r2SCAN ΔSCF run on amorphous In-Ga oxide (In:Ga = 1:1), hydroxyl's O at interstitial H (charge +1) (remark: a learned potential made the glass; some sites include a lasting rearrangement of the glass) finished: O 1s binding energy shift scatter (1σ, 32 sites) = 0.36 eV
LAK ΔSCF on r2SCAN geometries run on amorphous Ga-Zn oxide (Ga:Zn = 1:1), hydroxyl's O at interstitial H (charge -1; with two electrons trapped on metals) (remark: a learned potential made the glass; some sites may ionize in a larger cell; most sites include a lasting rearrangement of the glass) finished: O 1s binding energy shift scatter (1σ, 33 sites) = 0.44 eV
LAK ΔSCF on r2SCAN geometries run on amorphous InGaZnO4 (cooled at 270 K/ps), O atom (of those within 4 Å) whose 1s level changes most at an O vacancy holding one H (charge -1; with two electrons trapped on metals) (remark: not checked against measurements; a learned potential made the glass; most sites may ionize in a larger cell; some sites aren't minima in HSE06; some sites include a lasting rearrangement of the glass; most sites are probably less stable than at charge +1) finished: O 1s binding energy shift scatter (1σ, 26 sites) = 0.56 eV
LAK ΔSCF on r2SCAN geometries run on amorphous In-Ga-Zn oxide (In:Ga:Zn = 3:1:1), O atom (of those within 4 Å) whose 1s level changes most at interstitial H (charge -1) (remark: not checked against measurements; a learned potential made the glass; some sites aren't minima in HSE06; some sites include a lasting rearrangement of the glass; most sites probably have a lower form) finished: O 1s binding energy shift scatter (1σ, 32 sites) = 0.40 eV
LAK ΔSCF on r2SCAN geometries run on amorphous In-Ga oxide (In:Ga = 1:2), O atom (of those within 4 Å) whose 1s level changes most at an O vacancy holding one H (charge +1) (remark: not checked against measurements; a learned potential made the glass; some sites aren't minima in HSE06; some sites include a lasting rearrangement of the glass) finished: O 1s binding energy shift scatter (1σ, 24 sites) = 0.50 eV
LAK ΔSCF on r2SCAN geometries run on amorphous In-Ga-O with In:Ga = 3:1, hydroxyl's O at interstitial H (charge -1; with two electrons trapped on metals) (remark: a learned potential made the glass; most sites may ionize in a larger cell; some sites aren't minima in HSE06; some sites include a lasting rearrangement of the glass; most sites are probably less stable than at charge +1) finished: O 1s binding energy shift scatter (1σ, 32 sites) = 0.46 eV
r2SCAN ΔSCF run on non-crystalline In–Ga–Zn oxide with [In]:[Ga]:[Zn] = 3:1:2, hydroxyl's O at an O vacancy holding two H (charge +2) (remark: a learned potential made the glass; some sites include a lasting rearrangement of the glass) finished: O 1s binding energy shift scatter (1σ, 7 sites) = 0.37 eV
r2SCAN ΔSCF run on non-crystalline In–Ga–Zn oxide with [In]:[Ga]:[Zn] = 10:1:1, hydroxyl's O at interstitial H (charge +1) (remark: a learned potential made the glass; some sites aren't minima in HSE06; some sites include a lasting rearrangement of the glass) finished: O 1s binding energy shift scatter (1σ, 28 sites) = 0.38 eV